Relaxed structures from a DFT study of Se on As's site at the Ga core of the 90° Shockley partial in GaAs (F-43m)

They can include metastable forms and reference structures, such as a clean host or a free molecule. Learned potentials proposed many of the starting structures, and made any amorphous part.

The defect in the dipole's cell (As287Ga288Se, charge +1), relaxed in r2SCAN:
576
Lattice="19.6274 -19.6999 0.0151 21.968 19.6999 -0.0305 0 0 16.0337" pbc="T T T"
Ga 22.718 -15.992 0.016
As 15.678 -13.529 0.01
As 22.62 -13.538 0.006
Ga 17.998 -12.706 0.012
Ga 24.899 -12.679 0.006
As 10.981 -10.25 0.022
As 17.968 -10.247 0.008
Ga 20.287 -9.431 0.007
As 20.325 -6.974 0.006
As 27.202 -6.99 -0.002
Ga 22.642 -6.152 0.002
Ga 29.506 -6.201 0.019
Ga 8.595 -6.119 0.018
Ga 15.704 -6.14 0
As 8.504 -3.659 0.018
As 22.766 -3.693 0
As 29.563 -3.744 0.012
Ga 3.807 -2.871 0.016
Ga 18.194 -2.868 0
Ga 25.085 -2.863 -0.007
As 18.537 -0.425 0.001
Ga 1.1 0.414 0.02
As 35.445 2.827 0.003
As 7.643 2.868 -0.008
As 21.143 2.87 -0.004
As 14.358 2.997 -0.009
Ga 16.644 3.75 -0.002
Ga 23.473 3.707 -0.007
Ga 37.756 3.713 -0.012
As 30.602 6.106 0.031
As 16.711 6.184 0.005
As 23.583 6.162 -0.002
Ga 19.006 6.99 -0.003
Ga 25.912 6.976 0.002
Ga 32.938 6.96 0
As 12.136 9.412 -0.013
As 19.024 9.436 0.002
As 25.948 9.437 -0.001
Ga 14.433 10.205 0.026
Ga 21.321 10.263 -0.006
Ga 28.273 10.26 0.011
As 21.28 12.718 -0.01
As 28.246 12.725 -0.005
Ga 16.689 13.463 -0.009
Ga 23.582 13.54 -0.012
As 23.471 15.996 -0.022
Ga 18.848 16.798 -0.02
As 3.443 -0.418 0.08
Ga 7.908 0.38 0.06
Ga 30.587 3.621 0.085
As 14.405 12.643 0.068
Ga 31.873 -3.017 0.216
Ga 13.893 0.613 0.267
As 32.429 -0.627 0.725
Ga 11.649 0.606 1.3
As 34.723 -0.617 1.741
Ga 12.178 -6.051 1.943
As 12.242 -3.567 1.851
As 28.792 -0.475 1.948
Ga 24.329 0.426 1.932
As 10.972 2.927 1.896
Ga 8.703 7.017 1.95
As 16.984 -16.815 2.01
Ga 19.287 -15.983 2.015
As 19.169 -13.531 2.011
As 26.047 -13.505 1.989
Ga 14.471 -12.742 2.016
Ga 21.472 -12.711 2.011
As 14.466 -10.26 2.009
As 21.439 -10.258 2.006
As 28.308 -10.255 1.988
Ga 30.618 -9.507 2.002
Ga 9.816 -9.388 2.03
Ga 16.8 -9.431 2.014
Ga 23.74 -9.434 2.005
As 30.607 -7.081 2.007
As 16.841 -6.963 2.019
As 23.771 -6.983 2.003
As 9.829 -6.896 2.017
Ga 19.178 -6.151 2.012
Ga 26.075 -6.174 2
As 5.023 -3.672 2.027
As 19.308 -3.692 2.017
As 26.168 -3.718 1.997
Ga 35.106 -3.036 2.008
Ga 21.645 -2.858 2.001
Ga 28.471 -2.932 2.012
Ga 14.687 -2.809 1.978
As 21.974 -0.411 1.984
Ga 17.504 0.411 2.031
Ga 39.27 0.432 1.971
As 4.236 2.869 2
As 17.716 2.868 2.003
As 24.637 2.873 1.987
Ga 34.156 3.576 2.009
Ga 20.021 3.698 2.003
Ga 27.009 3.67 1.998
Ga 6.484 3.758 1.968
Ga 13.215 3.821 1.97
As 27.089 6.139 2
As 34.101 6.077 1.995
As 13.274 6.238 2.002
As 20.129 6.153 2.002
Ga 29.436 6.945 2.041
Ga 15.579 6.985 2.01
Ga 22.436 6.986 2.002
As 15.583 9.419 2.025
As 22.472 9.444 2.001
As 29.463 9.432 2.015
Ga 17.873 10.24 2.008
Ga 24.787 10.27 2.001
As 17.832 12.687 2.007
As 24.76 12.731 1.996
Ga 20.117 13.522 1.996
Ga 27.078 13.566 2.002
As 20.004 15.976 1.983
Ga 22.283 16.814 1.981
As 21.956 19.272 1.985
Ga 32.892 -6.303 2.115
Ga 7.344 -2.798 2.066
As 15.213 -0.4 2.059
Ga 4.646 0.42 2.066
As 31.71 2.773 2.138
As 32.855 -3.872 2.24
As 7.029 -0.342 2.205
Ga 31.035 0.398 2.454
As 11.756 -0.364 3.63
Ga 11.19 -2.753 3.911
As 38.075 -0.43 3.914
Ga 27.647 0.406 3.903
Ga 35.692 0.417 3.879
Ga 9.859 3.805 3.923
As 9.85 6.234 3.94
As 20.439 -16.824 4.018
Ga 22.727 -15.992 4.021
As 15.677 -13.541 4.015
As 22.617 -13.543 4.013
Ga 17.998 -12.716 4.014
Ga 24.905 -12.718 4.006
As 10.981 -10.259 4.027
As 17.971 -10.258 4.013
As 24.866 -10.274 4.006
Ga 27.16 -9.475 3.997
Ga 13.304 -9.385 4.005
Ga 20.289 -9.439 4.01
As 20.328 -6.983 4.01
As 27.16 -7.043 4.004
As 13.324 -6.897 3.983
Ga 29.469 -6.333 4.011
Ga 22.642 -6.155 4.006
Ga 15.681 -6.108 4.02
Ga 8.672 -6.004 4.028
As 29.461 -3.919 4.001
As 36.237 -3.769 4.031
As 22.762 -3.7 4.002
As 15.779 -3.642 4.029
As 8.699 -3.495 4.032
Ga 3.782 -2.881 4.019
Ga 25.076 -2.876 3.998
Ga 18.162 -2.849 4.017
As 3.442 -0.424 4.018
As 25.348 -0.423 3.973
Ga 1.124 0.42 3.995
Ga 14.056 0.395 4.045
Ga 20.874 0.42 4.022
As 28.15 2.829 4.025
As 14.287 2.868 3.955
As 21.154 2.871 4.003
As 35.418 2.859 3.996
As 7.577 2.995 3.989
Ga 16.582 3.684 4.001
Ga 23.486 3.703 3.996
Ga 37.756 3.702 3.978
As 16.683 6.138 4.011
As 23.596 6.164 4
Ga 32.94 6.947 4.009
Ga 12.141 7.02 4.002
Ga 18.983 6.961 4.006
Ga 25.926 6.987 4.002
As 12.132 9.445 4.009
As 19.012 9.412 4.007
As 25.969 9.457 4.001
Ga 14.442 10.195 4.038
Ga 21.309 10.249 4.005
Ga 28.3 10.3 4.01
As 21.271 12.705 4
As 28.306 12.785 4
Ga 16.69 13.481 4.019
Ga 23.572 13.53 3.997
As 23.454 15.985 3.987
Ga 18.851 16.818 3.98
As 18.525 -0.406 4.075
Ga 30.57 3.613 4.133
As 30.597 6.099 4.073
As 14.424 12.623 4.079
Ga 31.67 -3.044 4.243
Ga 8.071 0.604 4.29
As 31.154 -0.639 4.771
Ga 10.31 0.596 5.323
As 28.852 -0.623 5.762
As 34.777 -0.48 5.926
Ga 39.248 0.42 5.928
As 10.944 2.92 5.901
As 16.962 -16.824 6.017
Ga 19.273 -15.994 6.02
As 19.16 -13.54 6.022
As 26.046 -13.501 6.022
Ga 14.508 -12.699 6.018
Ga 21.465 -12.72 6.017
As 21.431 -10.266 6.017
As 28.31 -10.256 5.999
As 14.484 -10.232 6.006
Ga 30.613 -9.481 6.028
Ga 9.816 -9.392 6.031
Ga 16.815 -9.421 6.014
Ga 23.731 -9.443 6.008
As 30.605 -7.053 6.038
As 16.855 -6.962 6.009
As 23.756 -6.995 6.013
As 9.827 -6.9 6.03
Ga 19.188 -6.151 6.012
Ga 26.06 -6.202 6.01
Ga 12.174 -6.053 6.007
As 26.128 -3.757 6.01
As 4.998 -3.701 6.015
As 19.318 -3.696 6.008
As 12.229 -3.565 6.003
Ga 28.427 -3.027 5.986
Ga 21.654 -2.865 6.008
Ga 35.079 -2.944 6.018
Ga 7.304 -2.817 6.014
As 21.989 -0.418 6.017
Ga 24.307 0.438 5.997
As 4.232 2.876 6.012
As 17.694 2.864 6.012
As 24.621 2.882 6.008
Ga 13.235 3.715 5.968
Ga 20.013 3.687 6.005
Ga 26.976 3.699 6.001
Ga 34.235 3.693 6.038
Ga 6.491 3.761 6.01
As 20.123 6.145 6.009
As 13.26 6.163 5.988
As 27.077 6.16 6.014
As 34.155 6.155 6.011
Ga 8.709 7.008 5.956
Ga 15.559 6.959 6.016
Ga 22.435 6.975 6.004
Ga 29.42 6.973 6.049
As 15.576 9.4 6.038
As 22.469 9.433 6.006
As 29.456 9.45 6.023
Ga 17.871 10.22 6.011
Ga 24.784 10.255 6.005
As 17.84 12.666 6.01
As 24.75 12.715 5.999
Ga 20.117 13.528 6.002
Ga 27.065 13.543 5.997
As 20.005 15.986 5.989
Ga 22.286 16.824 5.99
As 21.974 19.284 5.965
Ga 32.901 -6.291 6.092
Ga 14.642 -2.782 6.056
As 6.747 -0.404 6.094
Ga 4.467 0.412 6.055
Ga 17.328 0.419 6.071
As 32.868 -3.857 6.173
As 14.933 -0.332 6.195
As 31.91 2.825 6.152
Ga 32.551 0.443 6.46
As 10.202 -0.392 7.633
Ga 10.816 -2.783 7.911
As 25.508 -0.422 7.938
Ga 27.9 0.418 7.898
Ga 35.929 0.392 7.882
Ga 9.879 3.785 7.91
As 20.433 -16.825 8.03
Ga 22.72 -15.991 8.021
As 15.679 -13.529 8.027
As 22.62 -13.536 8.024
Ga 17.998 -12.706 8.026
Ga 24.898 -12.673 8.005
As 10.98 -10.25 8.038
As 17.968 -10.247 8.024
As 24.879 -10.233 8.016
Ga 13.314 -9.414 8.014
Ga 20.287 -9.43 8.02
Ga 27.183 -9.434 8.001
As 20.325 -6.973 8.022
As 27.203 -6.989 8.015
As 13.355 -6.941 7.99
Ga 22.642 -6.152 8.018
Ga 29.507 -6.2 8.034
Ga 8.594 -6.117 8.036
Ga 15.704 -6.139 8.017
As 36.227 -3.796 8.004
As 8.502 -3.658 8.036
As 15.833 -3.683 8.011
As 22.765 -3.692 8.017
As 29.563 -3.744 8.029
Ga 3.808 -2.869 8.03
Ga 18.193 -2.868 8.017
Ga 25.085 -2.863 8.009
As 18.536 -0.424 8.017
As 38.224 -0.437 7.964
Ga 1.1 0.415 8.039
Ga 20.857 0.421 8
As 35.446 2.828 8.02
As 7.644 2.871 7.988
As 21.142 2.87 8.012
As 28.186 2.857 7.983
As 14.356 2.999 8.008
Ga 16.642 3.75 8.018
Ga 23.473 3.707 8.01
Ga 37.756 3.713 8.004
As 30.602 6.106 8.047
As 9.846 6.212 7.952
As 16.711 6.184 8.022
As 23.583 6.162 8.014
Ga 12.147 6.984 7.988
Ga 19.006 6.99 8.015
Ga 25.912 6.976 8.019
Ga 32.938 6.961 8.016
As 12.136 9.412 8.002
As 19.024 9.436 8.019
As 25.947 9.437 8.015
Ga 14.433 10.205 8.042
Ga 21.321 10.263 8.011
Ga 28.272 10.26 8.027
As 21.28 12.718 8.007
As 28.246 12.725 8.011
Ga 16.689 13.463 8.007
Ga 23.583 13.541 8.004
As 23.472 15.997 7.995
Ga 18.848 16.798 7.996
As 3.443 -0.417 8.093
Ga 7.914 0.383 8.069
Ga 30.587 3.621 8.102
As 14.405 12.643 8.085
Ga 31.873 -3.016 8.232
Ga 13.899 0.616 8.284
As 32.43 -0.627 8.741
Ga 11.654 0.587 9.317
As 34.723 -0.617 9.758
As 12.242 -3.568 9.867
Ga 24.329 0.426 9.949
As 10.966 2.917 9.893
Ga 6.449 3.796 9.888
Ga 8.712 7.022 9.945
As 16.981 -16.816 10.028
Ga 19.282 -15.981 10.031
As 19.166 -13.53 10.028
As 26.048 -13.482 10.008
Ga 14.47 -12.741 10.032
Ga 21.467 -12.707 10.021
As 14.466 -10.26 10.025
As 21.437 -10.255 10.022
As 28.308 -10.252 10.003
Ga 30.62 -9.506 10.015
Ga 9.817 -9.389 10.047
Ga 16.8 -9.431 10.03
Ga 23.738 -9.43 10.021
As 30.607 -7.081 10.024
As 16.841 -6.963 10.035
As 23.77 -6.98 10.021
As 9.829 -6.896 10.034
Ga 19.178 -6.151 10.028
Ga 26.074 -6.173 10.017
Ga 12.179 -6.052 9.96
As 5.025 -3.668 10.043
As 19.308 -3.692 10.033
As 26.167 -3.717 10.014
Ga 35.106 -3.037 10.024
Ga 21.645 -2.858 10.018
Ga 28.471 -2.932 10.029
Ga 14.688 -2.812 9.995
As 28.792 -0.475 9.965
As 21.974 -0.41 10
Ga 17.506 0.411 10.048
Ga 39.266 0.431 9.988
As 4.232 2.867 10.027
As 17.718 2.868 10.021
As 24.638 2.873 10.004
Ga 34.155 3.576 10.025
Ga 20.022 3.698 10.02
Ga 27.01 3.671 10.014
Ga 13.216 3.819 9.989
As 27.089 6.14 10.017
As 34.101 6.076 10.012
As 13.27 6.236 10.016
As 20.129 6.153 10.019
Ga 15.578 6.983 10.027
Ga 22.437 6.987 10.019
As 15.581 9.418 10.042
As 22.473 9.445 10.018
As 29.463 9.432 10.031
Ga 17.872 10.238 10.025
Ga 24.788 10.271 10.018
As 17.831 12.686 10.023
As 24.762 12.733 10.012
Ga 20.116 13.521 10.013
Ga 27.08 13.567 10.018
As 20.003 15.975 10
Ga 22.282 16.813 9.997
As 21.952 19.271 10.001
Ga 32.892 -6.303 10.131
Ga 7.346 -2.798 10.086
As 15.215 -0.401 10.076
Ga 4.633 0.415 10.084
Ga 29.436 6.945 10.058
As 7.02 -0.329 10.216
As 31.709 2.773 10.155
As 32.854 -3.873 10.256
Ga 31.035 0.398 10.471
As 11.763 -0.369 11.651
Ga 11.195 -2.76 11.931
As 38.072 -0.431 11.931
Ga 27.647 0.406 11.92
Ga 35.689 0.416 11.896
Ga 9.952 3.828 11.925
As 20.434 -16.824 12.034
Ga 22.715 -15.978 12.036
As 15.675 -13.541 12.031
As 22.608 -13.535 12.03
Ga 17.996 -12.714 12.031
Ga 24.892 -12.711 12.024
As 10.981 -10.26 12.043
As 17.97 -10.257 12.029
As 24.865 -10.27 12.024
Ga 27.161 -9.475 12.013
Ga 13.304 -9.387 12.022
Ga 20.287 -9.437 12.027
As 20.328 -6.982 12.026
As 27.159 -7.044 12.021
As 13.325 -6.898 11.999
Ga 29.469 -6.334 12.028
Ga 22.64 -6.153 12.023
Ga 15.682 -6.109 12.037
Ga 8.673 -6.008 12.045
As 29.461 -3.919 12.017
As 36.235 -3.771 12.048
As 22.762 -3.698 12.019
As 15.781 -3.643 12.046
Ga 3.781 -2.886 12.035
Ga 25.076 -2.875 12.015
Ga 18.164 -2.849 12.034
As 3.431 -0.429 12.033
As 25.348 -0.423 11.99
Ga 1.115 0.419 12.011
Ga 20.876 0.42 12.039
As 28.15 2.829 12.041
As 14.287 2.867 11.973
As 21.156 2.871 12.02
As 35.415 2.859 12.013
Se 7.57 3.027 12.008
Ga 16.586 3.684 12.018
Ga 23.488 3.703 12.012
Ga 37.752 3.702 11.995
As 16.683 6.137 12.028
As 9.835 6.244 11.954
As 23.597 6.164 12.017
Ga 32.94 6.946 12.025
Ga 12.143 7.016 12.018
Ga 18.984 6.96 12.022
Ga 25.927 6.988 12.018
As 12.127 9.441 12.025
As 19.012 9.412 12.023
As 25.97 9.458 12.018
Ga 21.309 10.249 12.022
Ga 28.301 10.3 12.027
As 21.271 12.704 12.017
As 28.306 12.785 12.016
Ga 16.688 13.478 12.035
Ga 23.572 13.528 12.013
As 23.452 15.983 12.004
Ga 18.849 16.816 11.997
As 8.701 -3.494 12.05
As 18.527 -0.407 12.092
Ga 14.065 0.393 12.064
Ga 30.57 3.613 12.149
As 30.597 6.099 12.09
Ga 14.44 10.191 12.054
As 14.421 12.619 12.095
Ga 31.67 -3.044 12.26
Ga 8.115 0.52 12.307
As 31.154 -0.64 12.788
Ga 10.353 0.608 13.358
As 28.852 -0.623 13.779
As 34.776 -0.481 13.944
Ga 39.245 0.419 13.945
As 10.936 2.93 13.932
As 16.958 -16.824 14.032
Ga 19.268 -15.993 14.038
As 19.156 -13.539 14.038
As 26.047 -13.492 14.034
Ga 14.507 -12.699 14.036
Ga 21.46 -12.716 14.041
As 21.429 -10.263 14.035
As 28.309 -10.257 14.017
As 14.484 -10.232 14.023
Ga 30.613 -9.483 14.047
Ga 9.817 -9.394 14.047
Ga 16.815 -9.422 14.032
Ga 23.729 -9.441 14.028
As 16.855 -6.963 14.026
As 23.756 -6.993 14.029
As 9.829 -6.902 14.047
Ga 19.188 -6.151 14.03
Ga 26.06 -6.203 14.027
Ga 12.176 -6.057 14.024
As 26.128 -3.757 14.027
As 4.997 -3.702 14.032
As 19.319 -3.697 14.025
As 12.233 -3.568 14.021
Ga 28.426 -3.027 14.003
Ga 21.654 -2.864 14.026
Ga 35.078 -2.945 14.035
Ga 7.304 -2.823 14.032
As 21.99 -0.418 14.034
Ga 24.308 0.438 14.014
As 4.218 2.867 14.02
As 17.697 2.863 14.028
As 24.621 2.883 14.025
Ga 13.245 3.718 13.985
Ga 20.016 3.687 14.021
Ga 26.977 3.699 14.018
As 20.124 6.146 14.026
As 13.258 6.163 14.008
As 27.078 6.16 14.03
As 34.154 6.155 14.028
Ga 8.715 7.009 13.99
Ga 15.56 6.958 14.033
Ga 22.436 6.975 14.021
As 22.47 9.433 14.023
As 29.457 9.45 14.039
Ga 17.87 10.219 14.028
Ga 24.784 10.255 14.022
As 17.839 12.664 14.027
As 24.751 12.715 14.016
Ga 20.116 13.526 14.019
Ga 27.066 13.542 14.015
As 20.003 15.985 14.006
Ga 22.285 16.822 14.007
As 21.97 19.283 13.982
As 30.604 -7.054 14.055
Ga 32.9 -6.292 14.109
Ga 14.646 -2.784 14.072
As 6.739 -0.402 14.114
Ga 4.455 0.401 14.069
Ga 17.331 0.418 14.088
Ga 34.234 3.692 14.055
Ga 6.448 3.783 14.122
Ga 29.421 6.973 14.066
As 15.575 9.399 14.055
As 32.867 -3.859 14.189
As 14.936 -0.334 14.214
As 31.909 2.825 14.169
Ga 32.55 0.443 14.477
As 10.197 -0.391 15.65
Ga 10.819 -2.785 15.925
Ga 27.9 0.418 15.915
Ga 35.929 0.391 15.899
As 20.431 -16.826 16.041
As 24.88 -10.237 16.03
Ga 13.314 -9.415 16.032
Ga 27.183 -9.436 16.023
As 13.356 -6.942 16.008
As 36.227 -3.796 16.021
As 15.834 -3.684 16.029
As 25.508 -0.422 15.955
As 38.224 -0.437 15.982
Ga 20.858 0.421 16.018
As 28.186 2.857 16
Ga 9.876 3.787 15.958
As 9.846 6.214 15.984
Ga 12.147 6.984 16.012
